Formula	Space group	System	Method	Remark	Result
AgCuO4V2	P-6m2	-	DFT-HSE06	doubtful: it relaxed to a cell whose proportions differ from the given one's by over 8%	highest spin moment of any atom 1.676 Bohr magnetons
Cl2CoF4Sn	P-1	-	PBEsol+SOC	-	highest spin moment of any atom 2.599 Bohr magnetons; largest magnitude of the atomic orbital moment μ_L 0.237 Bohr magnetons
GdO3Sc	Pnma	-2% uniaxial strain along [001]	DFT-r2SCAN	-	highest spin moment of any atom 6.913 Bohr magnetons; total energy per atom referenced to zero strain 3.470 meV/atom; uniaxial tensile stress (negative in compression) -4.356 GPa
BaMnWO6	P312	-2% uniaxial strain along [11-20]	LAK	-	highest spin moment of any atom 2.877 Bohr magnetons
B2CoO4	C2/c	-	HISS	not the ground state	highest spin moment of any atom 2.725 Bohr magnetons
CuNbO6V	P1	-	PBEsol+U	-	highest spin moment of any atom 0.732 Bohr magnetons; directional harmonic mean hole mass ⟨1/m_h*⟩⁻¹ 1.986 m0
BeMn3O6	R3	-	DFT-HSE06	-	highest spin moment of any atom 4.351 Bohr magnetons
NiO6Zn5	C2/m	+4.5% shear strain between [100] and [010]	DFT-r2SCAN	-	highest spin moment of any atom 1.658 Bohr magnetons; total energy per atom referenced to zero strain 4.916 meV/atom; tangential stress 3.642 GPa
Bi2CeLi3	P-3m1	-0.75% biaxial strain in the (10-10) plane	DFT-PBEsol	-	highest spin moment of any atom 0.939 Bohr magnetons; total energy per atom referenced to zero strain 0.687 meV/atom; average in-plane stress (σ_xx + σ_yy)/2 (tensile > 0) -0.639 GPa
LaMnO6Sb	P312	-2% biaxial strain in the (10-10) plane	DFT-r2SCAN	-	highest spin moment of any atom 2.628 Bohr magnetons; total energy per atom referenced to zero strain 7.823 meV/atom; average in-plane stress (σ_xx + σ_yy)/2 (tensile > 0) -4.789 GPa
VPb2I6	C2/m	-	rMS-RPBEl	-	highest spin moment of any atom 2.675 Bohr magnetons
CoCrO3	R-3	-	DFT-PBEsol	doubtful: a reported test of magnetic order or of stability may not show what is said of it	highest spin moment of any atom 2.265 Bohr magnetons
La2Mn2O3Te2	I4/mmm	-0.8% biaxial strain in the (100) plane	DFT-PBEsol	doubtful: the result may have an error that comes from the set-up or the analysis	highest spin moment of any atom 3.707 Bohr magnetons
Hg2MgMn2Te5	Imm2	on the lattice of MgCd2Hg2Te5	DFT-PBEsol	-	highest spin moment of any atom 4.410 Bohr magnetons
ilmenite-type Cl3MnNa	-	+3% biaxial strain in the (11-20) plane, other dimensions held	DFT (LDA)	-	highest spin moment of any atom 4.623 Bohr magnetons
CrF6Sb	R-3	-	OFR2	-	highest spin moment of any atom 2.816 Bohr magnetons